{"compound": "wurtzite AlN", "space_group": "P6_3mc, #186", "system": "yttrium at the aluminum position paired with a vacancy on the nitrogen sublattice, charge +2, spin 1/2, about Cs symmetry, nucleus: N with 4 Al at 1.84 to 1.92 Å, 1.84 Å from the atom with the most spin, mean of 2 alike", "method": "DFT-HSE06", "principal ¹⁴N hyperfine value (smallest in size) [MHz]": 5.81, "principal ¹⁴N hyperfine value (middle in size) [MHz]": 5.89, "principal ¹⁴N hyperfine value (largest in size) [MHz]": 11.9, "core-polarization part of the isotropic ¹⁴N hyperfine coupling [MHz]": -1.81}